DFT results

bare Mo(110) versus hydroxylated rutile SnO2(110), with 4.7 terminal OH and 4.7 bridging OH per nm², initial uptake of Mo(CO)6 with no inhibitor, P_prec = 10 Pa
functional: transition-state theory on r2SCAN+rVV10 (no better than guessing on published processes)
remark: this method missed its lab check on sticking probabilities; first steps on ideal surfaces, not a film's selectivity; this approach missed its lab check on selectivity; uptake on Mo(110) may be too high
log10(R_Mo(110)/R_SnO₂) for uptake at 150 °C: 14.1
log10(R_Mo(110)/R_SnO₂) for uptake at 250 °C: 12.1
log10(R_Mo(110)/R_SnO₂) for uptake at 350 °C: 10.7